First-principles data

formula	space group	case	experimental value	method	result
Al1 Mo3 W2	P4/mmm	-	-	HISS	density of states within about 0.2 eV of the Fermi energy 0.632 states/eV per atom
Pt1 V2	Fmmm	-	-	r2SCAN+rVV10	density of states within about 0.2 eV of the Fermi energy 1.108 states/eV per atom; mean Fermi speed 3.035 10⁵ m/s
Cu3 O6 Sc2 Y1	C2/m	-	-	MACE-MPA-0 (machine-learned potential)	Voigt–Reuss–Hill shear modulus 38.70 GPa; Young's modulus E in the Hill approximation 105.2 GPa; Γ-point frequency of the computational cell's topmost phonon branch 634.3 1/cm; ΔH_mix relative to ScCuO₂ (R-3m) and YCuO₂ (R-3m) 16.84 meV per atom; Poisson's ratio (Voigt–Reuss–Hill average) 0.359; longitudinal sound speed in the polycrystalline material 6.184 km s⁻¹
Ag2 Cd1 Se4	I4₁/a	-	-	DFT-PBEsol	lowest zone-center optical phonon frequency (negative if imaginary) 35.49 1/cm
Ag1 Cu3 Ir1	Cm	+3.6% biaxial strain parallel to (001), zero out-of-plane strain	-	DFT-PBEsol	lowest zone-center optical phonon frequency (negative if imaginary) 48.53 1/cm
4H-SiC	-	under +4.5% shear between [0001] and [1-100]	unstrained SiC (4H, P63mc): band gap = 3.26 eV (indirect)	MGGAC	calculated E_gap 2.7 eV
Ca1 Co1 O8 S2	C2/m	-	-	HISS	lowest zone-center optical phonon frequency (negative if imaginary) 43.64 1/cm
Al3 Sc4	P6/mmm	-	-	DFT-PBEsol	elastic stiffness c33 115.9 GPa; elastic stiffness c44 39.15 GPa; Poisson's ratio (Voigt–Reuss–Hill average) 0.256; longitudinal sound speed in the polycrystalline material 6.585 km s⁻¹; aggregate shear-wave velocity V_S 3.771 km s⁻¹; Debye temperature (elastic) 461.4 K